Relaxed structures from a DFT study of Hf(OiPr)4 adsorbed on Si0.5Ge0.5(100)-(2×1), with one H on each dimer atom

They can include metastable forms and reference structures, such as a clean host or a free molecule. Learned potentials proposed many of the starting structures, and made any amorphous part.

A slab (C12Ge56H76HfO4Si56), relaxed in r2SCAN+rVV10 with the first 64 atoms held:
205
Lattice="15.6507 0 0 0 15.6507 0 0 0 35" pbc="T T F"
H 3.106 1.932 5.044
H 12.511 1.949 5.015
H 0.802 1.977 5.049
H 4.72 1.985 5.044
H 7.021 1.953 5.046
H 8.6 1.961 5.017
H 10.97 1.971 5.021
H 14.876 1.952 5.017
H 0.786 5.855 5
H 3.148 5.877 5.029
H 4.722 5.863 5.037
H 7.016 5.871 5.036
H 8.607 5.855 5.006
H 10.966 5.875 5.018
H 12.543 5.861 5.042
H 14.841 5.87 5.036
H 0.775 9.786 5.017
H 3.144 9.796 5.021
H 4.685 9.774 5.015
H 7.051 9.777 5.017
H 8.627 9.803 5.049
H 10.931 9.757 5.044
H 12.545 9.81 5.044
H 14.847 9.778 5.046
H 0.782 13.68 5.006
H 3.14 13.701 5.018
H 4.718 13.687 5.042
H 7.015 13.696 5.036
H 8.612 13.68 5
H 10.973 13.703 5.029
H 12.547 13.688 5.037
H 14.841 13.697 5.036
Si 1.956 1.956 5.959
Si 5.869 1.956 5.959
Ge 9.782 1.956 5.959
Ge 13.694 1.956 5.959
Ge 1.956 5.869 5.959
Si 5.869 5.869 5.959
Ge 9.782 5.869 5.959
Si 13.694 5.869 5.959
Ge 1.956 9.782 5.959
Ge 5.869 9.782 5.959
Si 9.782 9.782 5.959
Si 13.694 9.782 5.959
Ge 1.956 13.694 5.959
Si 5.869 13.694 5.959
Ge 9.782 13.694 5.959
Si 13.694 13.694 5.959
Ge 1.956 0 7.343
Si 5.869 0 7.343
Si 9.782 0 7.343
Si 13.694 0 7.343
Si 1.956 3.913 7.343
Ge 5.869 3.913 7.343
Ge 9.782 3.913 7.343
Ge 13.694 3.913 7.343
Si 1.956 7.825 7.343
Si 5.869 7.825 7.343
Ge 9.782 7.825 7.343
Si 13.694 7.825 7.343
Ge 1.956 11.738 7.343
Ge 5.869 11.738 7.343
Si 9.782 11.738 7.343
Ge 13.694 11.738 7.343
Ge 0.024 3.921 8.744
Si 11.744 3.932 8.71
Si 3.889 3.958 8.698
Ge -0.001 7.826 8.722
Si 3.916 7.777 8.681
Si 11.763 7.805 8.695
Ge 7.85 11.746 8.745
Si 3.918 11.755 8.722
Si 11.715 11.781 8.71
Si 3.936 15.622 8.681
Ge 7.825 15.647 8.721
Si 11.744 15.597 8.668
Ge 7.82 3.951 8.79
Ge 7.795 7.786 8.76
Ge 15.645 11.783 8.786
Ge 15.62 15.617 8.761
Ge 11.761 1.932 9.986
Ge 3.936 1.953 9.984
Ge 3.961 9.757 10.022
Ge 11.731 9.781 10.025
Si 7.804 1.954 10.061
Si 15.629 1.954 10.057
Si 3.93 5.868 10.12
Si 7.801 9.771 10.053
Si 15.626 9.788 10.058
Si 11.776 13.707 10.118
Si 7.791 5.878 10.234
Ge 11.773 5.868 10.151
Ge 15.639 5.878 10.226
Ge 3.924 13.706 10.152
Ge 7.816 13.704 10.227
Si 15.618 13.708 10.232
Ge 1.949 1.93 11.363
Si 5.873 1.927 11.358
Ge 9.776 1.943 11.367
Si 13.7 1.966 11.359
Ge 1.948 9.787 11.365
Si 5.918 9.794 11.406
Ge 9.723 9.767 11.416
Si 13.697 9.766 11.36
Ge 2.014 5.875 11.618
Si 5.822 5.89 11.565
Ge 9.786 5.894 11.612
Si 13.686 5.871 11.647
Ge 1.935 13.729 11.634
Si 5.839 13.689 11.619
Ge 9.864 13.693 11.592
Si 13.67 13.723 11.579
Si 5.867 0.091 12.837
Si 13.709 0.122 12.823
Ge 5.838 3.81 12.847
Si 13.676 3.8 12.843
Si 5.86 7.924 12.838
Si 13.698 7.942 12.847
Si 5.885 11.653 12.842
Si 1.941 0.123 12.913
Ge 9.786 0.088 12.941
Ge 1.977 3.795 12.929
Ge 9.809 3.809 12.928
Ge 1.952 7.941 12.944
Si 9.799 7.924 12.915
Ge 1.983 11.641 12.941
Ge 13.661 11.643 12.857
Ge 9.758 11.657 12.94
Ge 3.928 0.713 14.122
Si 7.773 0.675 14.098
Si 15.626 0.697 14.073
Ge 11.805 0.758 14.147
Ge 7.8 3.121 14.139
Si 3.932 3.158 14.136
Si 11.794 3.203 14.114
Ge 15.598 3.151 14.126
Si 7.812 7.587 14.116
Si 15.597 8.532 14.118
Ge 11.763 8.563 14.139
Si 11.731 11.012 14.127
Si 3.99 11.054 14.104
Ge 3.968 8.608 14.16
Ge 15.623 10.981 14.164
H 7.798 6.105 14.276
Ge 7.754 11.592 14.331
H 7.71 13.094 14.748
H 7.722 0.169 15.502
H 15.579 0.163 15.467
H 3.978 3.683 15.535
H 11.832 3.747 15.506
H 15.55 7.994 15.511
H 11.787 11.534 15.526
H 4.028 11.589 15.5
H 3.966 0.151 15.553
H 11.872 0.216 15.585
H 7.749 3.628 15.594
H 15.558 3.673 15.573
H 11.813 7.979 15.556
H 3.994 8.052 15.59
H 15.576 11.506 15.61
O 7.785 8.172 15.722
H 6.394 5.761 15.941
H 9.104 5.693 15.961
H 9.793 13.524 16.149
C 6.485 6.392 16.827
C 9.049 6.359 16.824
H 9.914 7.023 16.831
C 7.777 7.175 16.842
Hf 7.912 10.224 16.771
H 5.637 7.074 16.877
H 7.499 13.881 16.994
C 9.63 13.789 17.196
H 9.764 14.867 17.3
H 3.605 9.728 17.404
H 12.186 10.019 17.397
O 9.587 9.549 17.498
O 8.068 11.99 17.456
O 6.238 9.757 17.628
C 8.236 13.377 17.636
H 6.457 5.739 17.702
H 9.082 5.737 17.722
H 7.785 7.798 17.739
H 10.384 13.281 17.803
H 11.944 8.392 18.051
C 11.855 9.458 18.272
H 5.208 11.407 18.268
C 3.985 9.653 18.424
C 5.328 10.348 18.543
C 10.418 9.804 18.616
H 4.086 8.595 18.678
H 10.355 10.878 18.852
H 12.517 9.694 19.108
H 3.256 10.104 19.1
C 7.956 13.729 19.087
H 8.037 14.806 19.242
H 6.951 13.412 19.371
H 9.966 7.938 19.591
H 8.675 13.229 19.74
C 9.916 9.008 19.811
C 5.896 10.268 19.949
H 8.881 9.267 20.041
H 6.855 10.788 20.001
H 6.047 9.223 20.231
H 10.524 9.206 20.696
H 5.217 10.727 20.671

The free adsorbate (C12H28HfO4), relaxed in r2SCAN+rVV10:
45
C12H28HfO4
Hf 0.664 0.059 -0.597
C 1.07 3.733 -2.133
C 1.827 3.047 -1.007
C 1.396 3.555 0.36
O 1.633 1.656 -1.087
H 1.243 4.811 -2.122
H -0.002 3.551 -2.022
H 1.387 3.339 -3.099
H 2.902 3.239 -1.134
H 0.323 3.386 0.497
H 1.59 4.624 0.465
H 1.931 3.025 1.149
C -3.179 -0.84 -0.317
C -2.583 0.314 -1.105
C -3.008 1.665 -0.552
O -1.181 0.22 -1.092
H -2.84 -1.794 -0.724
H -4.269 -0.815 -0.348
H -2.86 -0.778 0.727
H -2.912 0.239 -2.151
H -2.553 2.472 -1.127
H -2.685 1.756 0.489
H -4.093 1.78 -0.59
C -0.459 0.557 3.219
C 0.569 -0.421 2.673
C 0.166 -1.867 2.911
O 0.743 -0.202 1.298
H -1.426 0.383 2.741
H -0.152 1.584 3.016
H -0.58 0.436 4.298
H 1.534 -0.235 3.166
H -0.792 -2.069 2.426
H 0.914 -2.543 2.495
H 0.065 -2.075 3.978
C 0.163 -3.459 -1.51
C 1.526 -2.829 -1.748
C 2.6 -3.448 -0.869
O 1.465 -1.444 -1.509
H -0.125 -3.335 -0.461
H 0.175 -4.527 -1.737
H -0.593 -2.98 -2.135
H 1.804 -2.972 -2.802
H 3.562 -2.967 -1.048
H 2.702 -4.517 -1.068
H 2.339 -3.314 0.184
